Calculated properties

[r²SCAN+U] triclinic TiVCl2F4 in No. 1: average volume per atom = 15.8 Å³/atom
[DFT-r2SCAN] hexagonal Hf10Mo3Si in No. 194: average volume per atom = 20.4 Å³/atom